Computed values

At the ωB97M-V without VV10//ωB97X-D3(BJ) level, gaseous GaH(OH) (name: hydrido(hydroxo)gallium) shows a dipole moment of 1.66 D.
At the scalar-relativistic r2SCAN level, an isolated neutral P–La atom pair (lowest state identified, negative values mean the lanthanum end is negative) shows a dipole moment (0.6 Å apart) of 1.13 D, a dipole moment (0.7 Å apart) of 3.27 D, a dipole moment (0.8 Å apart) of 4.62 D, a dipole moment (0.9 Å apart) of 4.92 D, a dipole moment (1 Å apart) of 3.18 D and a dipole moment (1.1 Å apart) of 2.98 D.
At the PBE0-D3(BJ) level, gaseous Ge(NMe2)3 shows a dipole moment of 0.06 D, a HOMO energy of -4.84 eV, a calculated HOMO-LUMO gap of 2.62 eV, a zero-point energy of 644.9 kJ/mol, a standard entropy at 298 K of 507 J/(mol K) and a harmonic wavenumber of the strongest infrared band of 2970 cm-1.
At the ωB97X-D3(BJ) level, gaseous IrH(SiHCl2)(C2H4)Cp shows a dipole moment of 5.26 D.
At the ωB97M-V without VV10//ωB97X-D3(BJ) level, gaseous CClI2 (name: chlorodiiodomethyl radical) shows a dipole moment of 0.44 D.
At the ωB97M-V without VV10//ωB97X-D3(BJ) level, gaseous 1,3-C4F6 (name: hexafluoro-1,3-butadiene) shows a dipole moment of 0.91 D and a mean static electronic polarizability of 8.26 Å³.
According to scalar-relativistic r2SCAN, an isolated neutral Ti–Pb atom pair (lowest state identified, negative values mean the lead end is negative) has a dipole moment (2.2 Å apart) of -3.36 D and a dipole moment (2.4 Å apart) of -1.86 D.
At the PBE0-D3(BJ) level, gaseous Ca(OiPr)2 shows a dipole moment of 0.70 D, a HOMO energy of -6.55 eV, a calculated HOMO-LUMO gap of 5.25 eV, a zero-point energy of 509.3 kJ/mol, a standard entropy at 298 K of 489 J/(mol K) and a harmonic wavenumber of the strongest infrared band of 1215 cm-1.
At the ωB97M-V without VV10//ωB97X-D3(BJ) level, gaseous GeMe3(SiCl3) (name: trimethyl(trichlorosilyl)germane) shows a dipole moment of 2.82 D.
According to PBE0-D3(BJ), gaseous [BHMe2]2 has a dipole moment of 0.00 D, a HOMO energy of -8.48 eV, a calculated HOMO-LUMO gap of 8.19 eV, a zero-point energy of 465.9 kJ/mol, a standard entropy at 298 K of 373 J/(mol K) and a harmonic wavenumber of the strongest infrared band of 1705 cm-1.
At the PBE0-D3(BJ) level, gaseous FeCp(SiH3)(CO)2 shows a dipole moment of 3.83 D, a HOMO energy of -7.03 eV, a calculated HOMO-LUMO gap of 6.20 eV, a zero-point energy of 339.3 kJ/mol, a standard entropy at 298 K of 436 J/(mol K) and a harmonic wavenumber of the strongest infrared band of 2077 cm-1.
According to PBE0-D3(BJ), gaseous AsH2(iBu) has a dipole moment of 1.06 D, a HOMO energy of -7.17 eV, a calculated HOMO-LUMO gap of 6.87 eV, a zero-point energy of 361.8 kJ/mol, a standard entropy at 298 K of 364 J/(mol K) and a harmonic wavenumber of the strongest infrared band of 2194 cm-1.
According to scalar-relativistic r2SCAN, an isolated neutral Ne–Ge atom pair (lowest state identified, negative values mean the germanium end is negative) has a dipole moment (1.6 Å apart) of -2.69 D, a dipole moment (1.8 Å apart) of -2.02 D, a dipole moment (2 Å apart) of -1.45 D, a dipole moment (2.2 Å apart) of -0.99 D, a dipole moment (2.4 Å apart) of -0.66 D and a dipole moment (2.6 Å apart) of -0.43 D.
According to ωB97M-V without VV10//ωB97X-D3(BJ), gaseous IrF3(OH) (name: trifluoro(hydroxo)iridium) has a dipole moment of 2.45 D.
At the ωB97M-V without VV10//ωB97X-D3(BJ) level, gaseous VOCl3 (name: trichlorooxovanadium) shows a dipole moment of 0.43 D.
At the scalar-relativistic r2SCAN level, an isolated neutral N–I atom pair (lowest state identified, negative values mean the iodine end is negative) shows a dipole moment (0.2 Å apart) of -2.09 D, a dipole moment (0.25 Å apart) of -2.47 D, a dipole moment (0.3 Å apart) of -3.00 D, a dipole moment (0.35 Å apart) of -3.99 D, a dipole moment (0.4 Å apart) of 1.81 D and a dipole moment (0.45 Å apart) of 2.13 D.